First-principles data

At the DD-PBE0 on HSE06 geometries level, an Osᵢ center in silicon (q = -1, S = 1/2, near-D2d symmetry) shows a summed spin population Σρ(Os) of 0.37 electrons and a summed spin population Σρ(Si) of 0.64 electrons.